compound; space group; system; functional; remark; ionization energy [eV]
MgZnI4; P2/m; sheet, 2 layers; PBEsol+D3(BJ); -; 6.24
SnSiO4; P21212; (010) surface, 9.8 Å film; r2SCAN+rVV10; -; 7.40
trimagnesium diphosphide (111); Pn-3m; 7.0 Å slab; PBE+D3; -; 3.91
ordered In0.5Ga0.5Se; P3m1; free-standing 2D crystal, 2-layer slab; LDA; doubtful; 5.47
ZrSn3S8 (zirconium tin sulfide); P2/m; free-standing 2D crystal, 2-layer slab; LDA; -; 6.74
CsRbLu2Se4; C2/m; (010) surface, 10.4 Å film; PBE; -; 4.04
GST-124; R3m; free-standing 2D crystal, 1-layer slab; HSE06; doubtful; 5.35
indium mononitride; -; (10-10)-oriented film, approximately 12 Å thick, with Ga on the outermost In sites; HSE06@PBE; -; 6.11